Calculated properties

formula  space group  case  functional  remark  formation energy [eV]
Pb2ScNbO6  Amm2  neutral Cu interstitial, 30-atom cell, from the pure elements  SevenNet-l3i5+D3(BJ) (machine-learned potential)  -  2.08
Ba<sub>2</sub>SrTi<sub>3</sub>O<sub>9</sub>  Pm, #6  V<sub>Ba</sub>[0] center (site 1 of 2), 30-atom supercell, referenced to the pure elements  SevenNet-l3i5 (machine-learned potential)  -  8.35
Cs<sub>3</sub>HF<sub>2</sub>  Immm, #71  V<sub>Cs</sub>[0] center (site 2 of 2), 30-atom supercell, referenced to the pure elements  MS2  doubtful: it includes the strain energy of another functional's geometry  3.08
β-MgCl2  P-3m1  neutral Li interstitial, 27-atom cell, Mg-rich  MACE-MPA-0+D3(BJ) (machine-learned potential)  -  -1.26